{"compound": "Li5Ta6Se12", "space_group": "P31m, no. 157", "method": "DFT (r2SCAN)", "volume [Å³ per atom]": 18.8}
{"compound": "LaPt", "space_group": "Cmcm", "method": "DFT (r2SCAN)", "volume [Å³ per atom]": 25.3}
{"compound": "Be(HCO3)2", "space_group": "P4122", "method": "G0W0 from r2SCAN", "calculated band gap by G0W0 [eV]": 10.33}
{"compound": "SrMgTe2", "space_group": "Pnma, no. 62", "method": "r2SCAN+rVV10", "shear modulus [GPa]": 20, "Young's modulus [GPa]": 52}
{"compound": "Er2OS2", "space_group": "Pnma", "method": "DFT (r2SCAN)", "volume [Å³ per atom]": 18.8}
{"compound": "Hf15Ti7RuWO48", "space_group": "Cmm2, no. 35", "method": "DFT (r2SCAN)", "shear modulus [GPa]": 103, "Young's modulus [GPa]": 269}
{"compound": "Bi2GeTeO8", "space_group": "P-1, no. 2", "method": "DFT (r2SCAN)", "shear modulus [GPa]": 71, "Young's modulus [GPa]": 178}
{"compound": "Ti36N42H", "space_group": "P3, no. 143", "system": "no spin", "method": "DFT (r2SCAN)", "density [g/cm³]": 4.88, "cohesive energy [eV/atom]": 6.49, "states at Fermi level [per eV per atom]": 0.222}
{"compound": "Cu3Ru4O12", "space_group": "Im-3, no. 204", "method": "DFT (r2SCAN)", "volume [Å³ per atom]": 10.4}
{"compound": "LaThIrPt5Ga (0 0 1)", "space_group": "Cm, no. 8", "method": "RPBE", "adsorption energy of H by RPBE [eV]": -0.24, "adsorption energy of CH3 by RPBE [eV]": 1.15, "adsorption energy of H less that of CH3 by RPBE [eV]": -1.39}
{"compound": "ordered ZnBe4Se3.5S1.5", "space_group": "P2, no. 3", "method": "r2SCAN+rVV10", "bulk modulus [GPa]": 83}
{"compound": "SrCuZnGaS4", "space_group": "P31, no. 144", "method": "HSEsol", "calculated band gap [eV]": 2.90}
{"compound": "YZrRe3Os", "space_group": "R3m", "system": "(10-17) surface", "method": "DFT (r2SCAN)", "surface energy [J/m²]": 2.65}
{"compound": "VW4 (1 1 2)", "space_group": "I4/mmm, no. 139", "method": "DFT (r2SCAN)", "work function [eV]": 4.41}
{"compound": "La23RuO24(O2)12", "space_group": "Pm", "system": "(100) surface", "method": "DFT (r2SCAN)", "remark": "may be polar", "surface energy [J/m²]": 0.77}
{"compound": "HfZn2Al (1 1 3)", "space_group": "P4/mmm, no. 123", "method": "DFT (r2SCAN)", "work function [eV]": 4.03}